DFT results

non-crystalline In-Zn oxide of metal composition In:Zn = 2:1, Zn atom (with a share of the trapped electrons; neighbours O at 1.90, 1.94 and 2.19 Å; nearest metal In at 2.72 Å; 1.76 Å from the defect) at an O vacancy with one H 3.8 Å away (charge -1; as H on metal; the missing O was bonded to 3 In and 1 Zn; the metals nearest to the vacant site are Zn at 1.8 Å, In at 1.8 Å, In at 2.2 Å, Zn at 2.9 Å and In at 3.2 Å) by r²SCAN ΔSCF (remark: not checked against measurements; a learned potential made the glass; it may ionize in a larger cell; metals trap two of the electrons, and in HSE06 such forms are almost never as stable as charge +1; without the cell's charged background, about 0.2 eV higher per unit of positive charge) -> core-level Zn 2p binding-energy shift (relative to its element's mean in the defect-free film) -0.01 eV
amorphous Ga-Zn oxide (Ga:Zn = 1:5), Zn atom (with a share of the trapped electrons; neighbours O at 1.99, 1.99 and 2.00 Å; nearest metal Ga at 2.38 Å; 2.64 Å from the defect) at an O vacancy holding one H (charge -1; as H on metal; the missing O was bonded to 1 Ga and 3 Zn; nearest metals Ga at 1.7 Å, Zn at 1.8 Å, Zn at 2.3 Å, Zn at 2.6 Å and Zn at 3.1 Å) by HSE06 ΔSCF on r²SCAN geometries (remark: not checked against measurements; a learned potential made the glass; it may ionize in a larger cell; metals trap two of the electrons, and in HSE06 such forms are almost never as stable as charge +1; without the cell's charged background, about 0.2 eV higher per unit of positive charge) -> core-level Zn 2p binding-energy shift (relative to its element's mean in the defect-free film) -0.60 eV
amorphous In-Ga-Zn-O (In:Ga:Zn = 2:1:3), Zn atom (neighbours O at 1.88, 1.89 and 1.91 Å; nearest metal Ga at 3.20 Å; 2.55 Å from the defect) at an O vacancy (charge +2; the missing O was bonded to 1 Ga and 3 Zn; nearest metals Zn at 2.3 Å, Zn at 2.4 Å, Zn at 2.6 Å, Ga at 3.0 Å and Zn at 3.4 Å) by HSE06 ΔSCF on r²SCAN geometries (remark: not checked against measurements; a learned potential made the glass; without the cell's charged background, about 0.2 eV higher per unit of positive charge) -> core-level Zn 2p binding-energy shift (relative to its element's mean in the defect-free film) 0.85 eV
a-InGaZnO4 (cooling rate 270 K/ps), Zn atom (with a share of the trapped electrons; neighbours O at 1.90, 1.96 and 2.00 Å; nearest metal Ga at 2.53 Å; 1.83 Å from the defect) at an O vacancy with one H 2.1 Å away (charge -1; as H on metal; the missing O was bonded to 1 Ga and 3 Zn; the metals nearest to the vacant site are Ga at 1.7 Å, Zn at 1.8 Å, Zn at 2.0 Å, Zn at 2.6 Å and Zn at 2.7 Å) by LAK ΔSCF on r²SCAN geometries (remark: not checked against measurements; a learned potential made the glass; it may ionize in a larger cell; metals trap two of the electrons, and in HSE06 such forms are almost never as stable as charge +1; includes a lasting rearrangement of the glass; without the cell's charged background, about 0.2 eV higher per unit of positive charge) -> core-level Zn 2p binding-energy shift (relative to its element's mean in the defect-free film) -1.23 eV
amorphous In-Ga-Zn oxide (In:Ga:Zn = 1:1:4), nearest metal to an H on metal at interstitial H (charge -1) by HSE06 ΔSCF on r²SCAN geometries (remark: not checked against measurements; a learned potential made the glass; without the cell's charged background, about 0.2 eV higher per unit of positive charge; some sites include a lasting rearrangement of the glass; most sites probably have a lower form) -> core-level Zn 2p binding-energy shift (relative to its element's mean in the defect-free film, mean over 17 sites where that is Zn) 0.11 eV, core-level Zn 2p binding-energy shift (relative to its element's mean in the defect-free film, lowest of 17 sites where that is Zn) -0.27 eV, core-level Zn 2p binding-energy shift (relative to its element's mean in the defect-free film, highest of 17 sites where that is Zn) 0.49 eV
gallium monoarsenide, (Zn_{Ga} + V_{As}) complex, charge 0, atom: Zn with 3 As at 2.38 Å, part of the defect by HSE06 ΔSCF on r²SCAN geometries (remark: such values missed their lab check, which had only other elements; one k-point can split like atoms by about 0.3 eV) -> core-level Zn 2p binding-energy shift (relative to Zn on Ga's site at charge -1) 0.81 eV
amorphous InGaZnO4 capped with amorphous Al2O3, Zn atom (bonded to 5 O at 1.94 to 2.29 Å; 3.4 Å from the defect's centre; 0.5 Å into the amorphous InGaZnO4 from the interface) at C on O's site with added H (charge +5; 2.7 Å into the amorphous InGaZnO4 from the interface) in a stack by PBEsol ΔSCF on HSE06 geometries (remark: atoms' shifts narrowly missed their lab check; one small model of the interface; includes a wider rearrangement of the stack; atoms move off their sites) -> core-level Zn 2p binding-energy shift (relative to the mean line inside the amorphous InGaZnO4 without the defect) 1.53 eV, initial-state part of the Zn 2p shift (relative to the mean line inside the amorphous InGaZnO4 without the defect) 1.37 eV, final-state (screening) part of the Zn 2p shift (relative to the mean line inside the amorphous InGaZnO4 without the defect) 0.16 eV
amorphous In-Ga-Zn-O (In:Ga:Zn = 3:1:1), Zn atom (neighbours O at 1.89, 1.93 and 1.96 Å; nearest metal Ga at 3.12 Å), defect-free, quenched sample 8 by LAK ΔSCF on r²SCAN geometries (remark: not checked against measurements; a learned potential made the glass) -> core-level Zn 2p binding-energy shift (relative to its element's mean in the defect-free film) 0.80 eV
amorphous Al2O3 on amorphous In3GaZn2O8, Zn atom (bonded to 4 O at 1.87 to 2.01 Å; 2.2 Å from the defect's centre; 2.6 Å into the amorphous In3GaZn2O8 from the interface) at an O vacancy (charge +2; 1.1 Å into the amorphous In3GaZn2O8 from the interface) in a stack by r²SCAN ΔSCF on HSE06 geometries (remark: atoms' shifts narrowly missed their lab check; one small model of the interface; includes a wider rearrangement of the stack) -> core-level Zn 2p binding-energy shift (relative to the mean line inside the amorphous In3GaZn2O8 without the defect) 0.74 eV
amorphous InGaZn4O7 capped with amorphous Al2O3, Zn atom (bonded to 2 O at 2.00 to 2.15 Å and 1 Al at 2.77 Å; 1.2 Å from the defect's centre; 0.6 Å into the amorphous InGaZn4O7 from the interface) at an O vacancy (charge 0; 0.1 Å into the amorphous Al2O3 from the interface) in a stack by HSE06 ΔSCF (remark: atoms' shifts narrowly missed their lab check; one small model of the interface; includes a wider rearrangement of the stack) -> core-level Zn 2p binding-energy shift (relative to the same atom without the defect) -0.22 eV
zinc-blende ZnSe (F-43m), In on Zn's site next to a vacancy of Se, charge +1, atom: Zn with 3 Se at 2.38 to 2.39 Å, 2.8 Å from the defect by PBEsol ΔSCF on r²SCAN geometries (remark: such values missed their lab check, which had only other elements) -> core-level Zn 2p binding-energy shift (relative to the perfect crystal) 0.71 eV
non-crystalline Ga-Zn oxide of metal composition Ga:Zn = 1:2, Zn atom (neighbours O at 1.93, 2.00 and 2.01 Å; H at 1.59 Å; nearest metal Zn at 2.74 Å; 1.59 Å from the defect) at an O vacancy holding one H (charge -1; as H on metal; the missing O was bonded to 1 Ga and 3 Zn; nearest metals Ga at 1.7 Å, Zn at 1.9 Å, Zn at 2.1 Å, Zn at 2.3 Å and Ga at 3.5 Å) by LAK ΔSCF on r²SCAN geometries (remark: not checked against measurements; a learned potential made the glass; metals trap two of the electrons, and in HSE06 such forms are almost never as stable as charge +1; without the cell's charged background, about 0.2 eV higher per unit of positive charge) -> core-level Zn 2p binding-energy shift (relative to its element's mean in the defect-free film) -0.12 eV
non-crystalline Ga-Zn oxide of metal composition Ga:Zn = 1:1, Zn atom (neighbours O at 1.91, 1.94, 1.97 and 2.47 Å; nearest metal Ga at 2.80 Å; 2.73 Å from the defect) at an O vacancy (charge +2; the missing O was bonded to 2 Ga and 1 Zn; nearest metals Ga at 2.0 Å, Ga at 2.4 Å, Zn at 2.7 Å, Ga at 3.5 Å and Ga at 3.7 Å) by r²SCAN ΔSCF (remark: not checked against measurements; a learned potential made the glass; without the cell's charged background, about 0.2 eV higher per unit of positive charge) -> core-level Zn 2p binding-energy shift (relative to its element's mean in the defect-free film) 0.72 eV
non-crystalline Ga-Zn oxide of metal composition Ga:Zn = 2:1, Zn atom (neighbours O at 1.91, 1.96, 1.98 and 2.14 Å; nearest metal Ga at 3.17 Å; 2.46 Å from the defect) at interstitial H (charge +1; as a hydroxyl; nearest metals Ga at 2.4 Å, Zn at 2.5 Å, Zn at 2.6 Å, Ga at 2.8 Å and Ga at 3.1 Å) by r²SCAN ΔSCF (remark: not checked against measurements; a learned potential made the glass; without the cell's charged background, about 0.2 eV higher per unit of positive charge) -> core-level Zn 2p binding-energy shift (relative to its element's mean in the defect-free film) 0.59 eV